Computed values

Calculations on a Sc_Ca center in CaF2 (calcium fluoride) (space group I4/mmm) (+1% biaxial strain in the (001) plane, 1/8 doping) with PBEsol yield a net spin moment of the cell of 0.968 μB and a largest spin moment on one atom of 0.734 μB.
Calculations on a (0001) slab of Ga3Pt2 (roughly 10 Å in thickness, outermost Ga sites occupied by Ge) with PBEsol yield a density of states within about 0.2 eV of the Fermi level of 0.477 states/eV per atom.
Calculations on a two-dimensional (2D) nanosheet of BrMoP (space group P63mc) (1 monolayer) with r2SCAN+D3(BJ)-ATM (remark: doubtful) yield an ionization energy of 6.24 eV.
Calculations on the quartz-type germanium oxide (0001) surface (film thickness 9.6 Å) with LDA (remark: doubtful: it includes the strain energy of another functional's geometry) yield a surface energy of 0.50 J/m².
Calculations on InAl3Ga2As6 (space group P3m1) with PBEsol (remark: doubtful) yield a volume of 23.7 Å³ per atom.
Calculations on a neutral Va_N center in HfN2Nb (space group P3m1) (36-atom supercell, referenced to the pure elements) with PBEsol yield a formation energy of 3.31 eV.
With PBE+D3(BJ), we obtain for a neutral N_i center in LiSe6Ti3 (space group P-3m1) (30-site supercell) a largest shift of a host atom of 0.720 Å.
With PBEsol, we obtain for HfTiO4 (space group P-421m) a lattice constant a of 4.710 Å, a lattice constant c of 6.163 Å, a density of 7.054 g/cm³, a mean distance to the nearest neighbour of 1.969 Å and a shortest distance between two atoms of 1.938 Å. In the lab, HfTiO4 (Pbcn) shows a density of 7.21 g/cm³.
Calculations on germanium-I with Tersoff (force field) yield a bulk modulus of 76 GPa. When Ge (Fd-3m) is measured, the bulk modulus is 75 GPa (diamond, single crystal, adiabatic).
Calculations on the rutile stannic oxide (100) surface (film thickness 12.1 Å) with MACE-MPA-0+D3(BJ) (machine-learned potential) yield a surface energy of 1.48 J/m².
With LDA, we obtain for the (10-10) face of MgSiP2 (magnesium silicon phosphide) (space group R-3m) (film thickness 7.1 Å) (remark: doubtful: it includes the strain energy of another functional's geometry) a surface energy of 1.06 J/m².
With LDA, we obtain for the (100) surface of PtNi6 (space group C2/m) (14.9 Å film) a surface energy of 2.98 J/m².
Calculations on O substituting for N (site 4 of 4) in Ge3Si3N8 (space group Imm2) (1 in 16) with PBEsol yield a calculated widest gap near the Fermi level of 2.183 eV and a calculated gap between filled and empty levels of 0.000 eV.
Calculations on the (110) face of stishovite (silicon dioxide) (space group P42/mnm) (film thickness 15.0 Å) with PBE yield a surface energy of 1.09 J/m². When SiO2 (phase not stated) is measured, the mean surface energy is 0.3 J/m².
Calculations on the C2N2Nb3Ti (11-20) surface (space group P-6m2) (film thickness 6.1 Å) with PBE yield a work function of 3.97 eV.
With HSE06+D3(BJ), we obtain for a Cu_Zn center in a sheet of ordered Mg0.5Zn0.5Cl2 (x_Cu = 16.7%) a calculated widest gap near the Fermi level of 3.224 eV, a calculated gap between filled and empty levels of 2.611 eV, a net spin moment of the cell of 1 μB and a largest spin moment on one atom of 0.682 μB.